Computed values

Within r2SCAN+SOC, Co<sub>2</sub>La<sub>2</sub>Mg (Immm) is found to have a magneto-crystalline anisotropy energy density K<sub>MCA</sub> of 0.33 MJ/m³ and a magnetic anisotropy ΔE of 0.12 meV per magnetic atom.
MnNi<sub>6</sub>V (P4/mmm) was studied in r2SCAN+SOC, where its magneto-crystalline anisotropy energy density K<sub>MCA</sub> equals 0.18 MJ/m³, its magnetic anisotropy ΔE equals 0.051 meV per magnetic atom, its μ₀H_a equals 0.67 T, its magnetic hardness parameter √(K/(μ₀M_s²)) equals 0.70 and its theoretical limit of the magnetic energy product (BH)_max equals 95 kJ/m³.
Within r2SCAN+SOC, Heusler Co2TiAl (Fm-3m) is found to have a magneto-crystalline anisotropy energy density K<sub>MCA</sub> of -0.58 MJ/m³ and a magnetic anisotropy ΔE of -0.089 meV per magnetic atom.
FeAl (P4/mmm) was studied in r2SCAN+SOC, where its magneto-crystalline anisotropy energy density K<sub>MCA</sub> equals -0.099 MJ/m³ and its magnetic anisotropy ΔE equals -0.016 meV per magnetic atom.